At the PBE level, LuZrPt<sub>3</sub>Au (Cm) (remark: doubtful: the cell and its end members may not have kept one structure) shows a mixing enthalpy with respect to C2/m LuZrAu<sub>4</sub> and C2/m LuZrPt<sub>4</sub> of -51.83 meV/atom.